1. HfTi5N6 [C2/m]: r2SCAN modulus of rigidity 186 GPa, Young's modulus E 458 GPa
2. Cu3SbTe4 [I-42m], P interstitial: r2SCAN+rVV10 P–host binding energy for a single guest atom -1.51 eV, change in cell volume induced by one extra phosphorus atom 17.4 Å^3, M_tot(host cell + one P atom) − M_tot(host cell) 0.00 Bohr magnetons
3. MoAl4 [Cm], (010) facet: r2SCAN surface formation energy 1.60 J/m²
4. ZrTi3As2 [I4mm]: r2SCAN magnetic moment 0.00 Bohr magnetons per atom
5. Ag8In7RhTe8Se8 [C2]: r2SCAN+rVV10 formation energy -0.34 eV atom⁻¹
6. monoclinic Ga2S3 [Cc], interstitial Cu: r2SCAN (remark: may include the filling of a band) Cu–host binding energy for a single guest atom -1.33 eV
7. Y7BiMn8Te8O48 [P-1]: r2SCAN+U (remark: the magnetic order is undecided) magnetic moment 0.00 Bohr magnetons per atom
8. BiCuP2Te6 [R-3], (0001) facet: r2SCAN+rVV10 valence band maximum below the vacuum level 5.53 eV
9. body-centered cubic Ta, no spin: r2SCAN+rVV10 formation energy 0.00 eV atom⁻¹
10. SiAs [P63/mmc]: r2SCAN+rVV10 modulus of rigidity 26 GPa, Young's modulus E 64 GPa
11. KAgZrS3 [Cmcm]: DD-r2SCANH with spin-orbit coupling E_g^dir − E_g (DD-r2SCANH) 0.00 eV
12. FeTi15S32 [C2]: r2SCAN modulus of rigidity 32 GPa, Young's modulus E 79 GPa
13. ordered Cd0.5Zn0.5O [R-3m]: r2SCAN ρ 7.70 g/cm³, decomposition energy (negative if stable) 92 meV per atom, cohesive energy per atom 3.41 eV atom⁻¹
14. LaGaTe2 [Pmc21], neutral Ga vacancy, Ga-rich: r2SCAN energy of formation 1.46 eV
15. Hf4NiGe4 [C2/m], (20-1) facet, no spin: r2SCAN surface formation energy 1.42 J/m²
16. YAlO3 [Pnma], (010) surface: the study of a molecule's splitting in DFT (r2SCAN, on a path from the gas that only a learned potential relaxed) (remark: on (010)) DFT-r2SCAN reaction barrier for H2 dissociation starting from the free molecule and clean surface 0 eV